Calculated properties

Formula; Space group; Functional; Result
C₁₄H₁₉IN₂; No. 2; r2SCAN+rVV10; "electrons per atom (filled shells, I 5p) 5.7; band centre from the valence band top (filled shells, I 5p) -0.12 eV"
C₁₄H₁₉ClO; No. 11; r2SCAN+rVV10; "energy above hull 111 meV/atom; cohesive energy 4.65 eV/atom; density 1.29 g/cm³"
Cr₃SnS₈; No. 166; r²SCAN; "mean Bader charge (Cr) 1.40 e; mean Bader charge (Sn) 1.65 e; mean Bader charge (S) -0.73 e"
Ba2MnNbO6; I4/mmm; r2SCAN+U shifted to the HSE06 gap; "refractive index at long wavelengths 2.17; electronic permittivity 4.73; refractive index at 589 nm 2.25; birefringence at long wavelengths 0.118; birefringence at 589 nm 0.155; onset of direct absorption at 1 per μm 2.93 eV"
Zr3AuC2; P63/mmc; r²SCAN; volume 16 Å³ per atom
HfFeSi; No. 62; r²SCAN; mean spins with what they induce (Fe) 2 μB
NiGaAtO₆; No. 163; r2SCAN+U; "hole mass (in the ab plane) 7.7 m_e; hole mass (along c) 1.6 m_e"
Cu2ZnHfS4; I-42m; r²SCAN; electron mass (in the ab plane) 0.62 m_e
Ni₂ZnSi₂; No. 164; r²SCAN; resistivity times mean free path along worst axis 14.4 ×10⁻¹⁶ Ω m²
V₄GeC₂Sb; No. 187; r²SCAN; "unscreened plasma energy of free electrons 3.74 eV; least unscreened plasma energy over polarisations 3.31 eV; lowest plasmon 17.57 eV; plasmonic quality −ε1/ε2 at 633 nm 0.11; sunlight absorbed by an opaque piece 41 %; daylight through a 10 nm film 28 %"
Sr₆N₃H₂I; No. 164; r2SCAN shifted to the HSE06 gap; "refractive index at long wavelengths 2.20; electronic permittivity 4.86; refractive index at 589 nm 2.37; birefringence at long wavelengths 0.061; birefringence at 589 nm 0.094; Abbe number 8.3"
HfFe₅B₂; No. 71; r²SCAN; "elastic constant (C44) 111 GPa; elastic constant (C55) 187 GPa; elastic constant (C66) 160 GPa"
HfIr3Zn2; Cmmm; r²SCAN; mean interband ε2 from 800 to 2500 nm 24
Fe₁₄RhIr; No. 123; r²SCAN; "states at the Fermi level per eV per atom of its element (Fe 3d) 0.60; states at the Fermi level per eV per atom of its element (Rh 4d) 0.26; states at the Fermi level per eV per atom of its element (Ir 5d) 0.36"
Ti6SiAs2; P-62m; r²SCAN; "plasma frequency 1.64 eV; rms Fermi velocity 2.34 ×10⁵ m/s; resistivity times mean free path 44.6 ×10⁻¹⁶ Ω m²; lowest plasma frequency 1.60 eV; highest plasma frequency 1.71 eV; resistivity times mean free path along best axis 40.7 ×10⁻¹⁶ Ω m²"
Ag; R-3m; r²SCAN; mean Bader basin volume (Ag) 17.3 Å³